Simulation summary

A lead atom occupying an aluminum lattice site (site 3 of 4) in kyanite (Al2SiO5) (1 in 8) was studied in PBEsol+D3, where its calculated widest DOS gap near the Fermi level EF equals 3.102 eV and its calculated highest occupied to lowest unoccupied eigenvalue gap equals 0.000 eV. Measurements on undoped Al2SiO5 (kyanite, P-1) find a band gap of 9.4 eV (300 K, normal-incidence specular reflectance).
monoclinic Sc3B5N8 (Cm, #8) was studied in r2SCAN, where its density ρ equals 3.296 g/cm^3, its avg. NN distance rNN equals 1.582 Å, its unit-cell parameter a equals 10.06 Å, its b-axis lattice constant equals 5.352 Å, its unit-cell edge length c equals 5.674 Å and its ∠(a, c) of the conventional cell equals 97.15 degrees.